* TaGaSr4O8 in Cmmm: r2SCAN shifted to the HSE06 gap direct absorption edge (α = 1 μm⁻¹) 5.52 eV, calculated offset of the absorption onset above the band gap 0.35 eV, direct absorption edge (α = 10 μm⁻¹) 5.69 eV, α at 589 nm (direct transitions only) 0.00 per μm, ideal solar cell efficiency for a 0.5 μm thick absorber with direct absorption only 0.0 %
* AcAgSe2O6 in R-3: r2SCAN shifted to the HSE06 gap direct absorption edge (α = 1 μm⁻¹) 5.26 eV, calculated offset of the absorption onset above the band gap 0.12 eV, direct absorption edge (α = 10 μm⁻¹) 5.78 eV, α at 589 nm (direct transitions only) 0.00 per μm, ideal solar cell efficiency for a 0.5 μm thick absorber with direct absorption only 0.0 %
* V3LiCs2F12 in R-3: r2SCAN+U shifted to the HSE06 gap direct absorption edge (α = 1 μm⁻¹) 3.34 eV, calculated offset of the absorption onset above the band gap 0.03 eV, direct absorption edge (α = 10 μm⁻¹) 3.42 eV, α at 589 nm (direct transitions only) 0.00 per μm, ideal solar cell efficiency for a 0.5 μm thick absorber with direct absorption only 1.3 %
* Li2Mg2MnFeP4O16 in P1: r2SCAN+U shifted to the HSE06 gap direct absorption edge (α = 1 μm⁻¹) 3.37 eV, calculated offset of the absorption onset above the band gap 0.01 eV, direct absorption edge (α = 10 μm⁻¹) 3.98 eV, α at 589 nm (direct transitions only) 0.00 per μm, ideal solar cell efficiency for a 0.5 μm thick absorber with direct absorption only 0.8 %
* C20H20AgF6N4Sb in I-4: r2SCAN+rVV10 shifted to the HSE06 gap direct absorption edge (α = 1 μm⁻¹) 4.36 eV, calculated offset of the absorption onset above the band gap 0.29 eV, direct absorption edge (α = 10 μm⁻¹) 4.69 eV, α at 589 nm (direct transitions only) 0.00 per μm, ideal solar cell efficiency for a 0.5 μm thick absorber with direct absorption only 0.0 %
* Hf2CrNaF11 in P-1: r2SCAN+U shifted to the HSE06 gap direct absorption edge (α = 1 μm⁻¹) 4.30 eV, calculated offset of the absorption onset above the band gap 0.02 eV, direct absorption edge (α = 10 μm⁻¹) 10.12 eV, α at 589 nm (direct transitions only) 0.00 per μm, ideal solar cell efficiency for a 0.5 μm thick absorber with direct absorption only 0.0 %
* UTlNaBr6 in P-31c: r2SCAN+U shifted to the HSE06 gap direct absorption edge (α = 1 μm⁻¹) 2.96 eV, calculated offset of the absorption onset above the band gap 0.15 eV, direct absorption edge (α = 10 μm⁻¹) 4.54 eV, α at 589 nm (direct transitions only) 0.00 per μm, ideal solar cell efficiency for a 0.5 μm thick absorber with direct absorption only 3.0 %
* MgCl2·2H2O in C2/m: r2SCAN+rVV10 shifted to the HSE06 gap direct absorption edge (α = 1 μm⁻¹) 7.03 eV, calculated offset of the absorption onset above the band gap 0.07 eV, direct absorption edge (α = 10 μm⁻¹) 7.79 eV, α at 589 nm (direct transitions only) 0.00 per μm, ideal solar cell efficiency for a 0.5 μm thick absorber with direct absorption only 0.0 %
* ZnMgSrF6 in P-31c: r2SCAN shifted to the HSE06 gap direct absorption edge (α = 1 μm⁻¹) 8.93 eV, calculated offset of the absorption onset above the band gap 1.06 eV, direct absorption edge (α = 10 μm⁻¹) 9.38 eV, α at 589 nm (direct transitions only) 0.00 per μm, ideal solar cell efficiency for a 0.5 μm thick absorber with direct absorption only 0.0 %
* C15H14N4O in P21: r2SCAN+rVV10 shifted to the HSE06 gap direct absorption edge (α = 1 μm⁻¹) 3.39 eV, calculated offset of the absorption onset above the band gap 0.05 eV, direct absorption edge (α = 10 μm⁻¹) 3.51 eV, α at 589 nm (direct transitions only) 0.00 per μm, ideal solar cell efficiency for a 0.5 μm thick absorber with direct absorption only 1.7 %
* SrBaSiSe4 in P21/m: r2SCAN+rVV10 shifted to the HSE06 gap direct absorption edge (α = 1 μm⁻¹) 3.27 eV, calculated offset of the absorption onset above the band gap 0.19 eV, direct absorption edge (α = 10 μm⁻¹) 4.00 eV, α at 589 nm (direct transitions only) 0.00 per μm, ideal solar cell efficiency for a 0.5 μm thick absorber with direct absorption only 2.5 %
* ScTl2RbBr6 in R-3: r2SCAN+rVV10 shifted to the HSE06 gap direct absorption edge (α = 1 μm⁻¹) 4.24 eV, calculated offset of the absorption onset above the band gap 0.04 eV, direct absorption edge (α = 10 μm⁻¹) 4.43 eV, α at 589 nm (direct transitions only) 0.00 per μm, ideal solar cell efficiency for a 0.5 μm thick absorber with direct absorption only 0.0 %
* alpha-LaB3O6: r2SCAN shifted to the HSE06 gap direct absorption edge (α = 1 μm⁻¹) 7.43 eV, calculated offset of the absorption onset above the band gap 0.03 eV, direct absorption edge (α = 10 μm⁻¹) 7.62 eV, α at 589 nm (direct transitions only) 0.00 per μm, ideal solar cell efficiency for a 0.5 μm thick absorber with direct absorption only 0.0 %
* FeRbP2O7 in P21/c: r2SCAN+U shifted to the HSE06 gap direct absorption edge (α = 1 μm⁻¹) 4.08 eV, calculated offset of the absorption onset above the band gap 0.06 eV, direct absorption edge (α = 10 μm⁻¹) 4.25 eV, α at 589 nm (direct transitions only) 0.00 per μm, ideal solar cell efficiency for a 0.5 μm thick absorber with direct absorption only 0.0 %
* C14H11N2NdO11 in P-1: r2SCAN+rVV10 shifted to the HSE06 gap (remark: 4f levels left out) direct absorption edge (α = 1 μm⁻¹) 3.83 eV, calculated offset of the absorption onset above the band gap 0.02 eV, direct absorption edge (α = 10 μm⁻¹) 3.89 eV, α at 589 nm (direct transitions only) 0.00 per μm, ideal solar cell efficiency for a 0.5 μm thick absorber with direct absorption only 0.2 %
* UHgTl2Br8 in P2/m: r2SCAN+U shifted to the HSE06 gap direct absorption edge (α = 1 μm⁻¹) 3.29 eV, calculated offset of the absorption onset above the band gap 0.53 eV, direct absorption edge (α = 10 μm⁻¹) 4.61 eV, α at 589 nm (direct transitions only) 0.00 per μm, ideal solar cell efficiency for a 0.5 μm thick absorber with direct absorption only 2.5 %